First-principles data

compound & symmetry & theory & result \\
\hline
Ni₁₁Ge₂Se₄ & P4mm, no. 99 & r²SCAN+rVV10 & compression modulus 84 GPa \\
TaRhGe & Pnma & r2SCAN & ΔHf -0.59 eV/atom \\